Simulation summary

Q: What does ωB97M-V//r2SCAN+rVV10 give for the etch step (*O)2SiF2 + HCl(g) + H2O(g) → (*O)SiClF2 + *OH + H2O(g) (HCl breaking the Si-O back bond, with H2O as the proton's relay; once the site has reacted with 1 HF) on amorphous SiO2 with 4.1 OH per nm² (at a site where one Si atom starts bonded to F at 1.57, F at 1.58, O at 1.59, O at 1.61 Å, 1.45 nm² cell) (remark: not checked against measurements; one patch of a glass that a learned potential made; one site of one small amorphous model; the surface is metastable, as it has a lower form)?
A: The combined adsorption energy of the two reactant molecules before reaction (negative = exothermic) is -1.03 eV, the ΔE (separated reactants → separated products) is 0.01 eV, the overall reaction energy at the most favorable site found, separated reactants to separated products is -0.08 eV, the reaction energy before product desorption, relative to the separated reactants is -0.47 eV and the desorption energy of the gaseous reaction product is 0.48 eV.